Computed values

With SCAN, we obtain for Sr2NbWO6 (P4/m) (8 GPa) a theoretical band gap of 0.00 eV.